DFT results

Crystal & System & Functional & Remark & Result \\
\hline
slab model of the tetragonal Hf$_{0.5}$Zr$_{0.5}$O$_{2}$ (101) surface (P42/nmc, free-standing, 5 cation layers) & indexing basis (a, b, c) = (3.6, 3.6, 5.2) Å, interleaved Hf and Zr planes, 2×1 surface mesh, both faces bare & r2SCAN+rVV10 & not checked against measurements & mean bond length in cation layer 1 (counted from the surface, mean of both faces) 2.159 Å; mean bond length in cation layer 2 (counted from the surface, mean of both faces) 2.156 Å; mean bond length in cation layer 3 (counted from the surface, mean of both faces) 2.157 Å \\
free-standing (001)-oriented anatase TiO$_{2}$ film (I41/amd, 8 cation layers thick) & without adsorbed species & r2SCAN+rVV10 & not checked against measurements & mean bond length in cation layer 1 (counted from the surface, mean of both faces) 1.879 Å; mean bond length in cation layer 2 (counted from the surface, mean of both faces) 1.944 Å; mean bond length in cation layer 3 (counted from the surface, mean of both faces) 1.945 Å; mean bond length in cation layer 4 (counted from the surface, mean of both faces) 1.944 Å \\
slab model of the tetragonal HfO$_{2}$ (112) surface (P42/nmc, free-standing, 8 cation layers) & indices w.r.t. 3.6×3.6×5.2 Å cell, O swapped for 2 F on both sides, 1× per side per 36 Å² & r2SCAN+rVV10 & not checked against measurements; it may have no barrier to the lower form; only metastable & mean bond length in cation layer 1 (counted from the surface, mean of both faces) 2.062 Å; mean bond length in cation layer 2 (counted from the surface, mean of both faces) 2.104 Å; mean bond length in cation layer 3 (counted from the surface, mean of both faces) 2.141 Å; mean bond length in cation layer 4 (counted from the surface, mean of both faces) 2.117 Å \\
antipolar Pbca ZrO$_{2}$ (100) slab in vacuum (6 cation layers) & Miller indices referred to a 10.1 × 5.3 × 5.1 Å cell, under -1.5% biaxial strain, clean surfaces & r2SCAN+rVV10 & not checked against measurements & mean bond length in cation layer 1 (counted from the surface, mean of both faces) 2.089 Å; mean bond length in cation layer 2 (counted from the surface, mean of both faces) 2.136 Å; mean bond length in cation layer 3 (counted from the surface, mean of both faces) 2.142 Å \\
a free-standing (0001) film of 8 cation layers cut from α (corundum, R-3c) Al2O3 & indexed on a 4.8 × 4.8 × 13.0 Å cell, bare & r2SCAN+rVV10 & not checked against measurements & mean bond length in cation layer 1 (counted from the surface, mean of both faces) 1.798 Å; mean bond length in cation layer 2 (counted from the surface, mean of both faces) 1.901 Å; mean bond length in cation layer 3 (counted from the surface, mean of both faces) 1.903 Å; mean bond length in cation layer 4 (counted from the surface, mean of both faces) 1.898 Å \\
unsupported (210) nanosheet of 16 cation layers taken from cubic rock-salt MgO (Fm-3m) & without adsorbed species & r2SCAN+rVV10 & not checked against measurements & mean bond length in cation layer 1 (counted from the surface, mean of both faces) 2.033 Å; mean bond length in cation layer 2 (counted from the surface, mean of both faces) 2.044 Å; mean bond length in cation layer 3 (counted from the surface, mean of both faces) 2.093 Å; mean bond length in cation layer 4 (counted from the surface, mean of both faces) 2.089 Å; mean bond length in cation layer 5 (counted from the surface, mean of both faces) 2.102 Å; mean bond length in cation layer 6 (counted from the surface, mean of both faces) 2.087 Å \\
freestanding (110)-oriented rutile GeO$_{2}$ (P42/mnm) film 4 cation layers thick & (2×1) surface cell of 36 Å², 4 H$_{2}$O adsorbed per side & r2SCAN+rVV10 & not checked against measurements & mean bond length in cation layer 1 (counted from the surface, mean of both faces) 1.890 Å; mean bond length in cation layer 2 (counted from the surface, mean of both faces) 1.887 Å \\
isolated slab of 8 cation layers cut parallel to the ($\bar{2}$01) plane of β-Ga$_{2}$O$_{3}$ (space group C2/m) & indexed with a = 12.2 Å, b = 3.0 Å, c = 5.8 Å, no adsorbates & r2SCAN+rVV10 & not checked against measurements & mean bond length in cation layer 1 (counted from the surface, mean of both faces) 1.915 Å; mean bond length in cation layer 2 (counted from the surface, mean of both faces) 1.926 Å; mean bond length in cation layer 3 (counted from the surface, mean of both faces) 1.930 Å; mean bond length in cation layer 4 (counted from the surface, mean of both faces) 1.930 Å \\
freestanding AlN thin film with (11$\bar{2}$0) orientation and 10 cation layers derived from the wurtzite structure (P63mc) & 1 NH$_{3}$ adsorbed on each surface per 27 Å² cell & r2SCAN+rVV10 & not checked against measurements & mean bond length in cation layer 1 (counted from the surface, mean of both faces) 1.842 Å; mean bond length in cation layer 2 (counted from the surface, mean of both faces) 1.882 Å; mean bond length in cation layer 3 (counted from the surface, mean of both faces) 1.891 Å; mean bond length in cation layer 4 (counted from the surface, mean of both faces) 1.888 Å; mean bond length in cation layer 5 (counted from the surface, mean of both faces) 1.888 Å \\